{"formula": "Na2N2C2SO", "sg": "Pm", "xc": "DD-r²SCANH", "calculated energy band gap [eV]": 7.0}
{"formula": "Al3InSc4N8", "sg": "R3m, no. 160", "xc": "r²SCAN", "minimum optical phonon frequency ω_min at the Γ point (imaginary modes negative) [cm⁻¹]": 76.22, "lattice thermal conductivity (κ_xx + κ_yy + κ_zz)/3 at room temperature [W m⁻¹ K⁻¹]": 9.278, "in-plane (⊥ c) lattice thermal conductivity at room temperature [W m⁻¹ K⁻¹]": 9.953, "isotopically pure lattice thermal conductivity κ_pure at room temperature, averaged over x, y and z [W m⁻¹ K⁻¹]": 9.281}
{"formula": "ZnCo3Ca2", "sg": "R-3m, no. 166", "xc": "HSE", "remark": "doubtful; without LO-TO splitting", "top zone-centre optical mode [cm⁻¹]": 218}
{"formula": "CoScC2", "sg": "Amm2, no. 38", "case": "at the lattice parameters of YCoC2", "xc": "OFR2", "DOS within ~0.2 eV of E_F [states/eV per atom]": 0.449, "⟨v_F⟩ [10⁵ m/s]": 2.523}